Simulation summary

A Fe atom (bonded to 10 C) of gaseous bis(cyclopentadienyl)iron (FeCp2) (isolated molecule) was studied in PBEsol ΔSCF on r2SCAN+rVV10 geometries (remark: its calibration, in a metal, may not carry over; less sure for a transition metal in a compound), where its Fe 2p3/2 XPS binding energy on the vacuum scale with single-line experimental calibration equals 713.26 eV.